{"formula": "amorphous InGaZnO₄ (a-InGaZnO₄)", "case": "O atom (bonded to 1 In, 2 Ga and 1 Zn; 2.88 Å from the defect) at an O vacancy holding one H (charge +1; as H on metal; the missing O was bonded to 1 In, 1 Ga and 1 Zn; nearest metals Zn at 2.0 Å, Ga at 2.0 Å, In at 2.5 Å, Ga at 2.7 Å and Ga at 3.1 Å)", "xc": "LAK on r2SCAN geometries", "remark": "such values missed their lab check; a learned potential made the glass", "quadrupole coupling C_Q of ¹⁷O [MHz]": 3.33}
{"formula": "non-crystalline In–Ga–Zn oxide with [In]:[Ga]:[Zn] = 4:1:1", "case": "O atom (bonded to 1 In and 2 Ga; 2.47 Å from the defect) at an O vacancy holding one H (charge -1; as H on metal; the missing O was bonded to 1 In and 2 Ga; nearest metals Zn at 1.7 Å, In at 1.8 Å, In at 2.3 Å, In at 2.4 Å and Ga at 3.5 Å)", "xc": "r2SCAN", "remark": "such values missed their lab check; a learned potential made the glass; metals trap two of the electrons, and in HSE06 such forms are almost never as stable as charge +1", "quadrupole coupling C_Q of ¹⁷O [MHz]": 4.50, "field-gradient asymmetry η": 0.81}
{"formula": "amorphous InZnO_x (In/Zn = 1/5)", "case": "O atom (bonded to 1 In and 3 Zn; 3.11 Å from the defect) at an O vacancy holding one H (charge +1; as H on metal; the missing O was bonded to 1 In and 3 Zn; nearest metals Zn at 1.9 Å, Zn at 2.0 Å, In at 2.4 Å, Zn at 2.8 Å and Zn at 3.1 Å)", "xc": "HSE06 on r2SCAN geometries", "remark": "such values missed their lab check; a learned potential made the glass; the sign means little, as η is near 1", "quadrupole coupling C_Q of ¹⁷O [MHz]": -3.73}
{"formula": "amorphous In2O3", "case": "O atom (bonded to 3 In at 2.05 to 2.25 Å), defect-free, quenched sample 4", "xc": "LAK on r2SCAN geometries", "remark": "such values missed their lab check; a learned potential made the glass", "quadrupole coupling C_Q of ¹⁷O [MHz]": 3.69}